Calculated properties

* amorphous indium gallium zinc oxide with an atomic ratio of In:Ga:Zn = 1:3:6, O atom (bonded to 4 Zn; 3.61 Å from the defect) at interstitial H (charge -1; as H on metal; nearest metals Zn at 1.7 Å, Zn at 1.7 Å, Zn at 2.9 Å, Ga at 3.0 Å and Zn at 3.3 Å): r2SCAN meta-GGA (remark: such values missed their lab check; a learned potential made the glass; usually not the lowest form at this charge; includes a lasting rearrangement of the glass) quadrupole coupling C_Q of ¹⁷O 2.87 MHz, field-gradient asymmetry η 0.59
* amorphous Ga-Zn oxide (Ga:Zn = 2:1), O atom (bonded to 1 Ga and 3 Zn at 1.87 to 2.26 Å), defect-free, quenched sample 1: LAK on r2SCAN geometries (remark: such values missed their lab check; a learned potential made the glass) quadrupole coupling C_Q of ¹⁷O -2.60 MHz
* In2O3 (amorphous), O atom (bonded to 3 In at 2.02 to 2.22 Å), defect-free, melt-quenched sample 1: LAK on r2SCAN geometries (remark: such values missed their lab check; a learned potential made the glass; the sign means little, as η is near 1) quadrupole coupling C_Q of ¹⁷O -4.23 MHz
* a-InGaZnO4 at a low density of 4.75 g/cm³, O atom (bonded to 1 In and 2 Ga at 1.86 to 2.16 Å), defect-free, melt-quenched sample 2: HSE06 on r2SCAN geometries (remark: such values missed their lab check; a learned potential made the glass) quadrupole coupling C_Q of ¹⁷O 5.24 MHz
* Ga2O3 (amorphous), O atom (bonded to 3 Ga; 2.04 Å from the defect) at interstitial H (charge -1; as a hydroxyl; nearest metals Ga at 2.5 Å, Ga at 2.5 Å, Ga at 2.6 Å, Ga at 2.7 Å and Ga at 2.7 Å): LAK on r2SCAN geometries (remark: such values missed their lab check; a learned potential made the glass; metals trap two of the electrons, and in HSE06 such forms are almost never as stable as charge +1; includes a lasting rearrangement of the glass) quadrupole coupling C_Q of ¹⁷O 5.15 MHz
* amorphous In-Ga-Zn oxide (In:Ga:Zn = 5:1:6), O atom (bonded to 2 In and 2 Zn; 3.77 Å from the defect) at interstitial H (charge -1; as a hydroxyl; nearest metals Zn at 2.3 Å, Zn at 2.3 Å, Zn at 2.5 Å, In at 2.6 Å and Ga at 2.7 Å): LAK on r2SCAN geometries (remark: such values missed their lab check; a learned potential made the glass; it may ionize in a larger cell; metals trap two of the electrons, and in HSE06 such forms are almost never as stable as charge +1; includes a lasting rearrangement of the glass; the sign means little, as η is near 1) quadrupole coupling C_Q of ¹⁷O 0.92 MHz
* indium gallium oxide (amorphous, 1 In per 5 Ga), O atom (bonded to 3 Ga; 2.60 Å from the defect) at an O vacancy holding two H (charge +2; as one H on metal and a hydroxyl; the missing O was bonded to 3 Ga; nearest metals Ga at 2.0 Å, Ga at 2.2 Å, Ga at 2.6 Å, Ga at 3.2 Å and Ga at 3.4 Å): HSE06 on r2SCAN geometries (remark: such values missed their lab check; a learned potential made the glass) quadrupole coupling C_Q of ¹⁷O 5.76 MHz
* amorphous In-Ga-Zn oxide (In:Ga:Zn = 2:2:1), O atom (bonded to 1 In and 2 Ga at 1.86 to 2.11 Å), defect-free, quenched sample 5: HSE06 on r2SCAN geometries (remark: such values missed their lab check; a learned potential made the glass) quadrupole coupling C_Q of ¹⁷O 4.49 MHz